compound, symmetry, case, theory, result
NiRh4Ga3, #47, neutral Ga-site vacancy (V_Ga), r2SCAN meta-GGA, change of the net moment by a vacancy 0.99 μB
Cd2CoMnSi2O10, #2, -, r2SCAN meta-GGA, density 5.41 g/cm³; energy above competing phases 68 meV/atom; cohesive energy 5.00 eV/atom
Cu2ZnSiSeS3, Cm, -, HSE06 hybrid DFT, computed least direct gap 2.28 eV; computed band gap with spin-orbit coupling 2.27 eV
K15Sc7Ir8O30, #12, "gap: HSE06, wavelength: 589, thickness: 500", "r2SCAN with independent particles and HSE06's gap, at long wavelengths", long-wave refractive index by independent particles 2.06; long-wave birefringence by independent particles 0.165
Ba2HfO4, #139, -, r2SCAN+U, net magnetic moment 0.00 μB/atom
Lu2Mn2B7C, #26, -, r2SCAN meta-GGA, volume 9.1 Å³/atom
Zn2SnGeN4(010) surface, #7, -, the study of adsorption in HSE06+D4 (starting from r2SCAN+rVV10's structures), adsorption energy of S by HSE06+D4 -0.41 eV
PdAl4F15, #5, -, r2SCAN meta-GGA, formation energy -3.35 eV/atom
Sr2MgN2, #11, -, HSE06 hybrid DFT, computed band gap 0.64 eV
Bi2CdS4, Fd-3m, -, HSE06 hybrid DFT, computed least direct gap 2.50 eV
Y8AgIn7O24, P-1, (2-10) surface, r2SCAN meta-GGA, surface energy 1.15 J/m2
Ba16PbPt7O24, #38, -, r2SCAN meta-GGA, volume 17.9 Å³/atom
HfZr2Ni2(110) surface, #58, no spin, r2SCAN meta-GGA, surface energy 1.82 J/m2
SrTi4Zn, #164, -, r2SCAN+rVV10, bulk modulus 41 GPa
Cs2TeBrClF4, #2, -, r2SCAN meta-GGA, density 3.84 g/cm³; energy above competing phases 31 meV/atom
BaHf2TiN4, #166, -, r2SCAN meta-GGA, computed band gap 0.00 eV
AgCu2PS4, Pmn21, -, DD-r2SCANH with spin-orbit coupling, excess of the least direct gap over the band gap by DD-r2SCANH 0.15 eV
CaDy2Se4, #10, -, r2SCAN+rVV10, formation energy -2.21 eV/atom
Ca3Cu4Si2, Cmmm, -, DFT (PBEsol), volume 19.3 Å³/atom
Hf2Ta2C3N, #123, -, r2SCAN meta-GGA, net magnetic moment 0.00 μB/atom
Lu3Bi5O12(100) surface, #217, -, r2SCAN meta-GGA, surface energy 0.92 J/m2
HfTiW2C4, P-3m1, (10-13) surface, r2SCAN meta-GGA, work function 3.74 eV
BaSc2Te4, P2/m, -, r2SCAN meta-GGA, shear modulus 20 GPa; Young's modulus 51 GPa
Mo6Os(001) surface, #12, slab: large, r2SCAN meta-GGA, adsorption energy of H2O by r2SCAN -0.51 eV; adsorption energy of NH3 by r2SCAN -0.96 eV; adsorption energy of H2O less that of NH3 by r2SCAN 0.46 eV